With ωB97X-D3(BJ), we obtain for gaseous Zr(NMe2)4⁻ (doublet, anion of: tetrakis(dimethylamido)zirconium (TDMAZ)) (remark: the ion is at best metastable) a Zr–N distance (center to ligand) of 2.134 angstrom, a min ∠N-Zr-N of 99 deg and a widest angle at zirconium between two Zr–N bonds of 122 deg.
Calculations on gaseous Zr(NMe2)(OH) (name: (dimethylamido)(hydroxo)zirconium) with ωB97X-D3(BJ) (remark: a ground state's spin is unsure) yield an internuclear separation R(Zr–N) of 2.007 angstrom, an internuclear separation R(Zr–O) of 1.922 angstrom and a N–Zr–O valence angle of 127 deg.
With PBE0-D3(BJ), we obtain for gaseous Zr(NH2)4 a Zr-L bond length (L bound through N) of 2.047 angstrom, a partial charge on the central Zr from IAO population analysis of 1.52 e and a Bader charge of the central Zr atom of 2.49 e.
Calculations on gaseous Zr(NMe2)4(PMe3) with PBE0-D3(BJ) yield a Zr-L bond length (L bound through N) of 2.076 angstrom, a Zr-L bond length (L bound through P) of 2.940 angstrom, a partial charge on the central Zr from IAO population analysis of 1.32 e and a Bader charge of the central Zr atom of 2.40 e.
Calculations on the first intermediate in the aqueous cleavage of the Zr-N bond of Zr(OH)3-NH2 (a cluster model of the oxidised surface of a nitride of Zr) by H3PO4 (3 further explicit waters, etchant at 1 mol/L, a path on which the metal first binds the new group; at this point: with the bond whole and a new group other than water on the metal) with B3LYP-D4/C-PCM yield a zirconium–nitrogen separation along the bond to the leaving group of 2.386 angstrom.
Calculations on gaseous Zr(NH2)2(NMe2)2⁻ (doublet, anion of: diamidobis(dimethylamido)zirconium) with ωB97X-D3(BJ) (remark: more diffuse functions might bind the anion more; the ion is at best metastable) yield a Zr–N distance (center to ligand) of 2.127 angstrom, a min ∠N-Zr-N of 96 deg and a widest angle at zirconium between two Zr–N bonds of 130 deg.
Calculations on the transition state of the gas-phase reaction Zr(N(CH3)2)4 + SiH(NH2)3 → ZrH(N(CH3)2)3 + Si(NH2)3(N(CH3)2) (singlet path; second reactant: a molecular model of a hydride on nitride; surface modeled: silicon nitride) with ωB97X-D3(BJ) (remark: another of the model's groups binds in the highest saddle, which may lie too low) yield a Zr-N distance (breaking bond) of 2.33 angstrom, a MBO(Zr–N) for the breaking bond of 0.38, a Si-H distance (breaking bond) of 1.61 angstrom, a MBO(Si–H) for the breaking bond of 0.65, a Zr-H distance (forming bond) of 2.14 angstrom and a Mayer bond order (MBO) of the Zr–H bond being formed of 0.29.
With B3LYP-D4/C-PCM, we obtain for the first transition state in the aqueous cleavage of the Zr-N bond of Zr(OH)3-NH2 (a cluster model of the oxidised surface of a nitride of Zr) by HF with H3O⁺ (3 further explicit waters, etchant at 1 mol/L, its parts already together, a path on which the metal first binds the new group; at this point: Zr-F forms) a zirconium–nitrogen separation along the bond to the leaving group of 2.311 angstrom, a magnitude of the imaginary wavenumber of 105 cm^-1, a Zr-F distance (forming bond) of 2.961 angstrom and a ∠(incoming group···central atom–leaving group) of 65 deg.
Calculations on gaseous Zr(NMe2)3(OH) with PBE0-D3(BJ) yield a Zr-L bond length (L bound through N) of 2.040 angstrom, a Zr-L bond length (L bound through O) of 1.956 angstrom, a partial charge on the central Zr from IAO population analysis of 1.45 e and a Bader charge of the central Zr atom of 2.46 e.
Calculations on the second transition state in the aqueous cleavage of the Zr-N bond of ZrF3-NHZr(OH)3 (a cluster model of the oxidised surface of a nitride of Zr) by H2O2 (keeping its O-O bond) (3 further explicit waters, etchant at 1 mol/L, a path on which the metal first binds the new group; at this point: H transfer) with B3LYP-D4/C-PCM yield a zirconium–nitrogen separation along the bond to the leaving group of 2.318 angstrom and a magnitude of the imaginary wavenumber of 424 cm^-1.
With ωB97X-D3(BJ), we obtain for gaseous Zr(NMe2)2(OH)2⁻ (doublet, anion of: bis(dimethylamido)dihydroxozirconium) (remark: the ion is at best metastable) a Zr–N distance (center to ligand) of 2.137 angstrom, a Zr–O distance (center to ligand) of 2.044 angstrom, an angle N-Zr-N of 94 deg, a smallest ∠(N–Zr–O) of 93 deg, a θ_max(N–Zr–O) of 147 deg and an angle O-Zr-O of 100 deg.
Calculations on the first transition state in the aqueous cleavage of the Zr-N bond of Zr(OH)3-NHZr(OH)3 (a cluster model of the oxidised surface of a nitride of Zr) by HF (3 further explicit waters, etchant at 1 mol/L, a path on which the metal first binds the new group; at this point: Zr-F forms) with B3LYP-D4/C-PCM yield a zirconium–nitrogen separation along the bond to the leaving group of 2.207 angstrom, a magnitude of the imaginary wavenumber of 108 cm^-1, a Zr-F distance (forming bond) of 3.006 angstrom and a ∠(incoming group···central atom–leaving group) of 70 deg.
With B3LYP-D4/C-PCM, we obtain for the first intermediate in the aqueous cleavage of the Zr-N bond of Zr(OH)3-NHZr(OH)3 (a cluster model of the oxidised surface of a nitride of Zr) by H2O2 (keeping its O-O bond) (3 further explicit waters, etchant at 1 mol/L, a path on which the metal first binds the new group; at this point: with the bond whole and a new group other than water on the metal) a zirconium–nitrogen separation along the bond to the leaving group of 2.346 angstrom.
Calculations on the first transition state in the aqueous cleavage of the Zr-N bond of Zr(OH)3-NHZr(OH)3 (a cluster model of the oxidised surface of a nitride of Zr) by HCl (3 further explicit waters, etchant at 1 mol/L, its parts already together, a path on which the metal first binds the new group; at this point: Zr-Cl forms) with B3LYP-D4/C-PCM yield a zirconium–nitrogen separation along the bond to the leaving group of 2.238 angstrom, a magnitude of the imaginary wavenumber of 64 cm^-1, a Zr-Cl distance (forming bond) of 3.483 angstrom and a ∠(incoming group···central atom–leaving group) of 69 deg.
With ωB97X-D3(BJ), we obtain for gaseous Zr(NH2)2(NMe2)⁻ (singlet, anion of: diamido(dimethylamido)zirconium) a Zr–N distance (center to ligand) of 2.073 angstrom, a min ∠N-Zr-N of 113 deg and a widest angle at zirconium between two Zr–N bonds of 128 deg.
Calculations on gaseous Zr(NMe2)(OMe)3 with PBE0-D3(BJ) yield a Zr-L bond length (L bound through N) of 2.045 angstrom, a Zr-L bond length (L bound through O) of 1.929 angstrom, a partial charge on the central Zr from IAO population analysis of 1.56 e and a Bader charge of the central Zr atom of 2.58 e.